DFT results

r2SCAN+rVV10 gives the 8-formula-unit SrZrO$_3$ perovskite supercell with 1 Cd substituted for Sr (at zero stress, in Pm) (remark: not checked against measurements) a Cd effective coordination number of 4.1, a max. Cd displacement from ideal site of 0.07 angstrom, an average bond length at the Zr sites of 2.098 angstrom, a d$_{min}$ of Zr bonds of 2.064 angstrom, a Zr effective coordination number of 6 and a max. Zr displacement from ideal site of 0.05 angstrom.